Computed values

With r2SCAN with HSE06 band edges, we obtain for strontium replacing silicon in 3C-SiC (F-43m) an unpaired-electron count n_unp at a net charge of +2 of 4, an unpaired-electron count n_unp at a net charge of +1 of 3, an unpaired-electron count n_unp at a net charge of 0 of 2 and an unpaired-electron count n_unp at a net charge of -1 of 1. With DFT (r2SCAN), we obtain for the (010) surface of La2MgIrO6 (P21/c) (ending in half a plane of O over half a plane of O, La, O, MgIr, O, La and 2 O) an average surface stress (fxx + fyy)/2 (positive in tension) of 0.4 N/m. With r2SCAN+U, we obtain for the (010) face of CaV2O4 (P2_1/c) (terminated by O over O and Ca) a calculated E_gap at the surface of 0.44 eV. With r2SCAN with HSE06 band edges, we obtain for selenium replacing phosphorus in IrSbP (P2_1/c) (at the defect's most favorable μ limit) (remark: further charges may be stable) a formation energy at the VBM for charge state +1 of -0.02 eV, a formation energy at the VBM for charge state 0 of 0.99 eV and a formation energy at the VBM for charge state -1 of 1.97 eV. With DFT (r2SCAN), we obtain for the (10-11) face of Ti5Si (R32) (terminated by a half layer of Ti over Ti and Ti) a work function of 3.48 eV. With DFT (r2SCAN), we obtain for the (0001) surface of BaCu4As2 (R-3m) (ending in Cu over Cu and As) a work function of 4.02 eV. With DFT (r2SCAN), we obtain for the (001) surface of TiTa5C4 (C2/m) (ending in half a plane of Ta over Ta and C) a vertical relaxation of surface tantalum (negative towards the centre of the slab) of -0.19 Å. With hybrid DFT (HSE06), we obtain for a cadmium-on-tin antisite defect in wurtz-kesterite Ag2CdSnS4 (remark: further charges may be stable) a transition level ε(-/0) measured from the VBM of 0.33 eV, a transition level ε(-/0) measured down from the CBM of 1.25 eV, a transition level ε(2-/-) measured from the VBM of 0.90 eV and a transition level ε(2-/-) measured down from the CBM of 0.68 eV.